Simulation summary

Within DFT (r2SCAN), RbBe₄As₃ (space group #123) is found to have a V/N of 18 Å³ per atom. Within DFT (PBEsol), Sc6YGaO12 (space group R-3) (remark: without LO-TO splitting) is found to have a highest-frequency Γ mode without LO–TO splitting of 640 cm^-1. Within DFT (r2SCAN), SrGeF (space group #166) is found to have a V/N of 21 Å³ per atom. Within DFT (PBEsol), BeS (space group #136) (under uniaxial strain of +1% in the [001] direction, other dimensions fixed) is found to have a strain energy per atom of 0.731 meV/atom and a uniaxial tensile stress (negative in compression) of 1.898 GPa.